Simulation summary

Crystal & Functional & Remark & Result \\
\hline
α-Al (110)/monoclinic HfZrO4 (001) [ferroelectric hafnia (100)], fit 4 & r2SCAN+rVV10 & this method failed a lab check: work of separation & work of separation 1.23 J/m² \\
orthorhombic PtGe (011)/orthorhombic GeSe (100) & r2SCAN+rVV10 & this method failed a lab check: work of separation & work of separation 0.663 J/m² \\
hexagonal Pt2B (0001)/trigonal Sm2O2Se (01-11) & r2SCAN+rVV10 & - & shortest distance across 2.06 Å; interface dipole 1.50 eV \\
P-3m1 La2O3(0001) on Fm-3m PbSe(111) & r2SCAN+rVV10 & - & work of separation 0.254 J/m²; shortest distance across 2.81 Å; interface dipole -0.252 eV \\